## germanium nitride, (0001)-oriented slab, about 8 Å thick, with Sb for the outermost N
LDA results
VBM depth below vacuum: 5.36 eV